* AlAs(110) (F-43m) on top of MoS2(0001) (P63/mmc): r²SCAN+rVV10 work of separation 0.254 J/m², shortest distance across 3.44 Å, interface dipole -0.110 eV
* SrO(100) (Fm-3m)/Cs2PtC2(10-10) (P-3m1) heterointerface: r²SCAN+rVV10 with HSE06 band edges valence offset (film less substrate) -2.25 eV, conduction offset (film less substrate) 1.01 eV
* Fm-3m SnF3(110) on P42/mnm GeO2(110): r²SCAN+rVV10 with HSE06 band edges valence offset (film less substrate) 2.20 eV, conduction offset (film less substrate) 2.43 eV
* P4/nmm SrHCl(001) on Fd-3m Ge(110), fit 4: r²SCAN+rVV10 with HSE06 band edges valence offset (film less substrate) -2.48 eV, conduction offset (film less substrate) 1.89 eV
* TiAl3(112) (I4/mmm) on top of ZnSiN2(010) (Pna21): r²SCAN+rVV10 (remark: this method failed a lab check: work of separation) work of separation 2.54 J/m²
* ZrH2(112) (I4/mmm) on top of ZnSb(010) (Pbca): r²SCAN+rVV10 (remark: this method failed a lab check: work of separation) work of separation 1.29 J/m²
* junction between GaP and GaAs on a (001) AlP substrate: HSE06 + spin-orbit coupling electron barrier from the first layer into the second -0.00167 eV, hole barrier from the first layer into the second -0.678 eV, theoretical first layer's gap 2.15 eV, theoretical second layer's gap 1.47 eV
* Pt2Si3(10-10) (P63/mmc) on top of SrHBr(001) (P4/nmm): r²SCAN+rVV10 (remark: this method failed a lab check: work of separation) work of separation 0.265 J/m²
* MgRh2O4(110) (Fd-3m) on top of Mg3P2(110) (Ia-3): r²SCAN+rVV10 work of separation 3.08 J/m², shortest distance across 1.97 Å, interface dipole 0.0168 eV
* Fm-3m Al(100) on R-3m NaHoS2(10-14): r²SCAN+rVV10 shortest distance across 2.46 Å, interface dipole 1.05 eV
* W(110) (Im-3m) contact to La2Zr2O7(110) (Fd-3m): r²SCAN+rVV10 with HSE06 band edges (remark: this method failed a lab check: a barrier's change between two metals on one substrate) electron barrier 1.92 eV, hole barrier 3.63 eV
* NbN(10-12) (P-6m2) on top of Cu2ZnSiTe4(001) (I-42m): r²SCAN+rVV10 shortest distance across 2.74 Å, interface dipole -0.573 eV
* junction between InAlAs (In content 68.75%) and CdSSe (Se content 62.5%) on a (110) InP substrate: HSE06 + spin-orbit coupling (remark: this method failed a lab check: barrier for electrons) electron barrier from the first layer into the second -0.328 eV
* GaN channel with an a-Si0.8Lu0.2O1.9 dielectric: r²SCAN (remark: a learned potential made the glass) insulator density 3.37 g/cm³, insulator's optical permittivity 2.35
* WSi2(101) (I4/mmm) on top of LaYO3(001) (Pnma): r²SCAN+rVV10 shortest distance across 1.70 Å, interface dipole 2.90 eV
* MgCl2 on ZrNI: r²SCAN+rVV10 with HSE06 band edges electron barrier from the lower sheet into the upper 2.41 eV